Computed values

Task: estimate the r2SCAN result for the NiPt(01-12) surface in #166 (terminated by NiPt over NiPt).
Answer: tensile surface stress τ averaged over in-plane directions 3.1 N/m

Q: What does r2SCAN give for the Nd3CuSnS7(11-20) surface in #173 (terminated by half a layer of Cu2Sn2S2 over 2 S) (remark: 4f levels left out)?
A: The E_SS − E_V (filled surface states) is 0.46 eV and the tensile surface stress τ averaged over in-plane directions is 0.4 N/m.

Q: What does r2SCAN+rVV10 give for the 2H-molybdenum diselenide(0001) surface (terminated by Se over Mo)?
A: The E_cleav is 22.4 meV Å⁻² and the tensile surface stress τ averaged over in-plane directions is 0.1 N/m.

Q: What does r2SCAN+rVV10 give for the (100) surface of Al4Sb3As in P-43m (ending in half a plane of Sb over 2 Al, from the bulk band edges)?
A: The VBM depth below vacuum is 5.30 eV.

Task: estimate the r2SCAN+U result for the (10-2) surface of Co2B2O5 in P-1 (ending in O over O and Co2B2O).
Answer: change in distance of the outermost O atoms from the slab midplane on relaxation -0.14 Å

Q: What does r2SCAN+rVV10 with HSE06 band edges give for a S-on-Ge antisite defect in Ge2SiS4 in #14 (4e site (0.03, 0.17, 0.28))?
A: The (2+/0) CTL above the VBM is 0.40 eV, the (2+/0) CTL below the CBM is 2.64 eV, the (0/2−) CTL above the VBM is 1.42 eV and the (0/2−) CTL below the CBM is 1.63 eV.

Q: What does r2SCAN give for a neutral Ti-site vacancy in Zn2Ti3O8 in #12 (Ti-rich environment, lattice site 4h, frac. coords 0 0.27 0.5)?
A: The formation energy E_f is 12.25 eV.

Task: estimate the r2SCAN on a learned potential's paths result for Cu vacancy diffusion in CuZrTiSe4 in #74 (path: the easiest that leads in all three directions).
Answer: activation energy for migration in all three dimensions 0.69 eV

Task: estimate the r2SCAN result for a random alloy of Ca0.246Mg0.754S in #225.
Answer: enthalpy of formation -1.84 eV per atom

Q: What does r2SCAN give for a dilute Mn solute in TaW7 in #229 (remark: it replaces Ta)?
A: The enthalpy of solution at saturation is 0.90 eV, the relaxation volume ΔV_rel is -4.2 Å³ per solute atom and the magnetic moment of the solute atom is 2.9 μB.

Task: estimate the r2SCAN with HSE06 band edges result for an In-on-Ca antisite defect in CaInF5 in #15 (at the defect's most favorable μ limit).
Answer: defect formation energy E^f for a mid-gap Fermi level -1.30 eV

Task: estimate the r2SCAN with HSE06 band edges result for a substitutional N impurity at the O site in monoclinic zirconia (4e site (0.43, 0.17, 0.66)) (remark: further charges may be stable).
Answer: free-to-bound emission linewidth at 300 K (electron capture in charge state 0) 0.62 eV